Calculated properties

crystal	symmetry	case	functional	remark	result
the gas-phase dissociative electron attachment e⁻ + Sb(iPr)Cl2 → SbCl2 + iPr⁻	-	-	ωB97M-V//ωB97X-D3(BJ)	not checked against measurements	thermochemical threshold Eth(0 K) 2.57 eV
InP	-	germanium replacing indium, defects of charge +1 at 1 × 10²⁰ cm⁻³, no scattering by free electrons or holes	HSE06 (partly with r2SCAN force constants) + T-matrix and Boltzmann transport	the same calculation in r2SCAN missed its lab check on dopants that give free carriers; the defect's scattering is probably a little low	lattice thermal conductivity κL at 300 K for a boundary mean free path of 20 nm 4.11 W/m·K; lattice thermal conductivity κL at 300 K for a boundary mean free path of 100 nm 9.96 W/m·K; lattice thermal conductivity κL at 300 K for a boundary mean free path of 1000 nm 23.3 W/m·K
gas-phase reaction Ru(C2H5)Cp(CO) + B(OH)(OSiH3)2 → RuH(OB(OSiH3)2)(C2H5)Cp(CO)	-	second reactant: a molecular model of boron's hydroxyl; surface modeled: silica	ωB97M-V//ωB97X-D3(BJ)	not checked against measurements	Δ‡H at 298 K (singlet PES, referenced to separated reactants) 82.3 kJ mol⁻¹
InGaZnO4	P2/m, No. 10	nitrogen replacing oxygen neighboring antisite zinc on the gallium sublattice, Ga and Zn ordered in rows, charge +3, spin 1/2, on the O site with 1 Ga and 3 In at a mean 2.15 Å, about C1 symmetry, nucleus: Zn with 4 O at 1.94 to 2.19 Å, 3.01 Å from the atom with the most spin	r2SCAN on HSE06 geometries	the isotropic part lacks core polarization	isotropic hyperfine coupling constant of ⁶⁷Zn 15.2 MHz; Zn-67 anisotropic HFCC A_dip (A∥ = A_iso + 2A_dip) 1.60 MHz
Cl-terminated Si(001)-(2×1) except at the reaction site	-	reaction SiH4(g) → SiH3* + H* (dissociative adsorption) at the two atoms of one dimer (bare Si and bare Si), periodic surface cell, 2.36 nm²	r2SCAN+rVV10	not checked against measurements	adsorption energy before reaction, E(adsorbed) − E(separated) -0.55 eV; product energy referenced to the separated reactants -2.41 eV
Zr5ZnSb3	P63/mcm, No. 193	r²SCAN geometry	r2SCAN meta-GGA	-	ballistic-limit conductance per cross-sectional area, current crossing the (0001) plane 0.270 ×10¹⁵ S/m²; ballistic-limit conductance per cross-sectional area, current crossing the (10-10) plane 0.245 ×10¹⁵ S/m²; ballistic-limit conductance per cross-sectional area, current crossing the (11-20) plane 0.247 ×10¹⁵ S/m²; ballistic-limit conductance per cross-sectional area, current crossing the (10-11) plane 0.278 ×10¹⁵ S/m²
polar orthorhombic (Pca21) HfO2 with Be on 6.25% of the cation sites and compensating vacancies on 3.12% of the O sites	-	stress-free, one quasi-random Hf30Be2O62 cell	DFT (PBEsol)	not checked against measurements	B_VRH 198 GPa; shear modulus G (VRH) 93 GPa
CH3Br adsorbed on Si-terminated tetragonal MoSi2(112)	-	-	optB88-vdW//rev-vdW-DF2	the same calculation in rev-vdW-DF2 missed its lab check on binding energies	ΔG_ads (harmonic approximation, 200 °C, 10 Pa) 0.59 eV; ΔG_ads (harmonic approximation, 300 °C, 10 Pa) 0.79 eV; ΔG_ads (harmonic approximation, 400 °C, 10 Pa) 0.99 eV
adsorbate-free GaN(10-10)	-	reaction Al(CH3)3(g) → Al(CH3)2* + CH3* (dissociative adsorption; Al(CH3)2 goes to the N atom and CH3 to the Ga atom) at two top atoms that surface each other across a trough (bare Ga and bare N), periodic surface cell, 1.32 nm²	rev-vdW-DF2//r2SCAN+rVV10	r2SCAN+rVV10 missed its lab check on barriers	energy barrier measured from the adsorbed state 0.08 eV; TS energy vs. separated reactants -1.72 eV; Ea,rev 0.42 eV
gaseous SiMe3(acac)	-	name: (acetylacetonato)trimethylsilane	ωB97M-V without VV10//ωB97X-D3(BJ)	-	dipole moment 4.02 D
Mo	Im-3m, No. 229	substitutional-interstitial Al-N pair (Al on the Mo site), 108-atom host supercell	r2SCAN meta-GGA	not checked against measurements; the interaction reaches far, so further shells and periodic images may matter; only an order of magnitude, with no vibrational entropy	base-10 logarithm of the mass-action constant for pair formation at 100 °C (dilute solution, concentrations per host atom) 10.1; base-10 logarithm of the mass-action constant for pair formation at 400 °C (dilute solution, concentrations per host atom) 5.7
post-reaction complex of the silylation Co(CH2CHCH2)(CO)3 + SiH4 → Co(SiH3)(CO)3 + CH3CHCH2 in the gas phase	-	singlet state	PW6B95-D3(BJ)//ωB97X-D3(BJ)	not checked against measurements	relative enthalpy at 298 K (vs. separated reactants) -59.6 kJ mol⁻¹
two-atom system of uncharged Br and Ta in free space	-	lowest electronic state found, classical scattering, repulsive part of the potential, Br projectile on a stationary Ta target, lab-frame energy	scalar-relativistic r2SCAN	not checked against measurements	Sn at 144 eV 300 eV Å²; Sn at 432 eV 574 eV Å²; Sn at 1442 eV 1070 eV Å²; Sn at 4325 eV 1790 eV Å²
amorphous SiO2 bearing 4.1 OH groups per square nanometer	-	C atom (in a molecule with no bond to the surface; bonded to 2 H, C and P) of intact adsorbed BuPO3H2, areal coverage of 0.69 per square nanometer	HSE06 ΔSCF on r2SCAN+rVV10 geometries	not checked against measurements; one small patch, and a learned potential made the glass; the surface is metastable, as it has a lower form	core-level C 1s binding-energy shift (relative to C bonded to 2 H, C and P in gaseous BuPO3H2) -0.42 eV
amorphous phase of In-Ga-Zn-O with 2:1:1 cation stoichiometry	-	Ga atom (bonded to 6 O at 1.87 to 2.24 Å), quenched sample no. 1, free of defects	HSE06 on r2SCAN geometries	such values missed their lab check; a learned potential made the glass	gallium-71 quadrupolar coupling C_Q 8.4 MHz
amorphous phase of In-Ga-Zn-O with 5:1:3 cation stoichiometry	-	O atom (bonded to 2 In, 1 Ga and 1 Zn; 2.86 Å from the defect) (the lower in shift of 2 such) at an O vacancy holding one H (charge +1; as H on metal; the missing O was bonded to 2 In and 1 Zn; nearest metals In at 2.1 Å, In at 2.1 Å, Zn at 2.2 Å, In at 3.2 Å and Zn at 3.2 Å)	r2SCAN meta-GGA	not checked against measurements; a learned potential made the glass; without the cell's charged background, about 0.2 eV higher per unit of positive charge; with the core hole its sign may differ	O 1s binding energy shift without final-state effects, relative to the O average in the defect-free film 0.09 eV; initial-state ΔBE(O 1s) vs. the same atom without the defect 0.07 eV
LuAgPb	P-62m, No. 189	r²SCAN geometry	r2SCAN + spin-orbit coupling + Boltzmann transport with a constant mean free path	the same calculation in r2SCAN missed its lab check; so anisotropic that a polycrystal's value can lie far from the mean	low-field ordinary Hall constant at 295 K for a field applied along the a direction (positive if hole-like) -49.7 ×10⁻¹⁰ m³/C; ordinary part of the weak-field Hall coefficient at 295 K for H//c (RH < 0 if electron-like) 62.5 ×10⁻¹⁰ m³/C; ordinary ⟨RH⟩ (295 K, B → 0, orientation average) -12.3 ×10⁻¹⁰ m³/C
otherwise H-covered Si(001)-2×1, with its top three layers of Ge	-	reaction Cl* + H* → HCl(g) (recombinative desorption; both atoms leave one Ge atom) with both atoms from the first of two neighbouring top atoms that aren't dimerised (GeH-Cl and GeH-H), periodic surface cell, 2.36 nm²	transition-state theory on r2SCAN+rVV10	this method missed its lab check on barriers	log10 of the rate constant in s⁻¹ at 400 °C 0.6; log10 of the rate constant in s⁻¹ at 600 °C 3.7; log10 of the rate constant in s⁻¹ at 800 °C 5.6; log10 of the rate constant in s⁻¹ at 1000 °C 6.9
gas-phase dissociative electron attachment e⁻ + SeH(NEtMe) → SeH⁻ + NEtMe	-	-	CCSD(T)//ωB97X-D3(BJ)	not checked against measurements	thermochemical threshold Eth(0 K) -0.08 eV
Sb at the coincidence interface of Cu(111) with β-Si3N4(0001)	-	one solute atom per 0.50 nm², matched at 9:1 surface cells, rotated by 0°, Si3N4 strained by -0.3% and -0.3%	r2SCAN meta-GGA	not checked against measurements; an idealized interface, with no sites tried inside the Si3N4; the conductor would break within itself first; the fracture surfaces are metastable	surface segregation energy E_seg^surf relative to substitution in bulk Cu, solute on the Cu fracture surface (negative if bound) -2.26 eV
a-Mo65Al35	-	melt-quench model	r2SCAN on PBEsol geometries	a learned potential made the glass	rough relative contribution of molybdenum to the PDOS at the Fermi level 97 %; rough relative contribution of aluminum to the PDOS at the Fermi level 3 %
ScF3(s)	Pm-3m	etch reaction ScF3(s) + 2 CH3OH(g) → ScF(OCH3)2(g) + 2 HF(g)	rev-vdW-DF2//r2SCAN+rVV10	only r2SCAN+rVV10 has a lab check's verdict	overall reaction energy per atom removed 4.25 eV
amorphous HfO2 surface bearing 6.7 OH groups per nm²	-	reaction [C2H5O]* + HfCl4 → Cl* + [C2H5O]HfCl3 at a full inhibitor layer of ethanol (bound by EtOH + OH* → C2H5O* + H2O; 5.9 per nm²), simulation cell cross-section 1.19 nm²	optB88-vdW//r2SCAN+rVV10	not checked against measurements; from a constrained structure, not a true saddle; one patch of a glass that a learned potential made; the top may be a constrained point on the way into the layer	apparent activation energy relative to the separated reactants -0.12 eV
near-interfacial V_O defect containing 2 added H atoms, a-HfO2 on a-In2O3	-	0.6 Å from interface 1 on the amorphous In2O3 side	HSE06 hybrid DFT	one site in one model; shallow levels aren't counted; the passivant doesn't stay bonded at the defect; includes a wider rearrangement of the stack	stable charge state q for any EF in the a-In2O3 gap 4 e
a-Si3N4 with 4.3 NH2/nm² and 4.3 NH/nm²	-	reaction N-H* + MoCl5 → N-MoCl4* + HCl at a full inhibitor layer of trichloro(propyl)silane (bound by Si(nPr)Cl3 + H* → SiC3H7Cl2* + HCl; 2.6 per nm²), less one molecule per cell,, simulation cell cross-section 1.16 nm²	HSE06-D3(BJ)//r2SCAN+rVV10	not checked against measurements; its edge-sharing tetrahedra may be unusually reactive; one patch of a glass that a learned potential made; the separated products may be too high; the slab has a lower form	reaction energy from the separated reactants to the separated products -0.23 eV
shorted BaTiO3-based FeCAP (P4mm phase, (001) orientation) with V(001) electrodes	-	16 cation planes thick, ending in TiO2 below and BaO above, bcc V strained to fit the film, abrupt single-domain model, polarized away from the top interface, reached by spontaneous reversal from the opposite polarity	r2SCAN+rVV10	not checked against measurements; the electrode is strained by up to 5.9%; carriers spilled into the film in r2SCAN+rVV10, so barriers and fields reflect a pinned band edge, not the interface	out-of-plane electric field in the film (negative when opposite to the polarization) 1.3 MV/cm
Ni5Al3	Cmmm, No. 65	Ni_Al–V_Al defect complex, cell chosen so that a < b	r2SCAN meta-GGA	this method missed its lab check on diffusion in compounds; a lower form of the defect may exist	E_f,eff (300 °C, stoichiometric composition) 2.03 eV
zinc blende Al0.83Sc0.17N with Y on 4.17% of the cation sites	-	stress-free, one quasi-random Al38Sc8Y2N48 cell	DFT-LDA	not checked against measurements	a lattice parameter 4.454 angstrom
C2H4 adsorbed on Ru(0001), with a quarter layer of O in hcp hollows (2×2)	-	coverage 0.99 per nm², intact	r2SCAN+rVV10	-	min. d(C–Ru), adsorbate C to surface Ru 2.27 angstrom; maximum change in C–C bond length upon adsorption 0.071 angstrom; largest change in carbon-hydrogen bond length on adsorption 0.003 angstrom
two-atom system of uncharged S and Rh in free space	-	lowest electronic state found, relative to the separated-atom limit	scalar-relativistic ωB97M-V	not checked against measurements	interaction energy ΔE_int at 2 Å -3.648 eV
Si diffusion along the Σ9 (221)[1-10] symmetric tilt grain boundary in fcc Cu	-	-	r2SCAN meta-GGA	this method missed its lab check	migration energy of the Si–vacancy pair on Cu sites along [1-10] 0.59 eV; migration energy of the Si–vacancy pair on Cu sites along [11-4] 0.84 eV; Si interstitial(cy) migration barrier along [1-10] 0.49 eV; Si interstitial(cy) migration barrier along [11-4] 0.72 eV
the gas-phase ion-pair formation e⁻ + Y(OH)2 → Y(OH)⁺ + OH⁻ + e⁻	-	-	PBE0-D3(BJ)//ωB97X-D3(BJ)	not checked against measurements	thermochemical threshold Eth(0 K) 9.41 eV